Simulation summary

crystal & symmetry & case & method & remark & initial-state Cd 3d binding-energy shift from the perfect crystal (mean over 2 atoms 4.7 Å from the defect's centre) [eV] & initial-state Te 3d binding-energy shift from the perfect crystal (mean over 2 atoms 4.7 Å from the defect's centre) [eV] & initial-state Cd 3d binding-energy shift from the perfect crystal (mean over 2 atoms 4.9 Å from the defect's centre) [eV] & initial-state Te 3d binding-energy shift from the perfect crystal (one atom 5.5 Å from the defect's centre) [eV] & initial-state Cd 3d binding-energy shift from the perfect crystal (one atom 5.5 Å from the defect's centre) [eV] \\
\hline
zinc-blende CdTe & F-43m & Cd on Te's site, charge 0 & r2SCAN & such values missed their lab check, which had only other elements & -0.05 & 0.12 & -0.06 & 0.05 & -0.04 \\